DFT results

## tetragonal Ga2FeSe4 [P-42m]
PBEsol results
remark: not the ground state
softest optical mode frequency at q = 0 (negative if unstable): 71.02 cm-1